DFT results

Compound & Space group & Method & Result \\
\hline
TaSe2 & Pnnm & DFT-PBE & formation energy -0.6 eV per atom \\
CaMg4ZnP4 & P3m1 & r2SCAN+rVV10 & net spin moment 0.0 μB/atom \\